compound	space group	case	theory	result
Ag2CaSnCl6	R3	-	vdW-DF3-opt2	average electron effective mass 1.59 m_0
HfSSe	P3m1	at 8 GPa	r²SCAN+D3(BJ)	lattice parameter a 3.579 Å; unit-cell parameter c 22.23 Å; density ρ 7.799 g/cm^3; mean NN distance 2.549 Å; shortest S–neighbor distance in the first coordination shell 2.497 Å; longest S–neighbour distance in the first coordination sphere 2.511 Å